Calculated properties

Formula & Case & Functional & Remark & O 1s BE shift (initial state only) vs. mean O BE of the defect-free film [eV] & O 1s BE shift (initial state only, same atom, defective minus pristine) [eV] \\
\hline
amorphous InGaZnO4 of low density (5.24 g/cm³) & O atom (bonded to 2 Ga and 1 Zn; 3.49 Å from the defect) at an O vacancy (charge +2; the missing O was bonded to 1 In, 1 Ga and 1 Zn; nearest metals In at 2.6 Å, Zn at 2.9 Å and Zn at 3.4 Å) & r2SCAN & not checked against measurements; a learned potential made the glass; includes a lasting rearrangement of the glass; without the cell's charged background, about 0.2 eV higher per unit of positive charge; with the core hole its sign may differ & 0.37 & 0.37 \\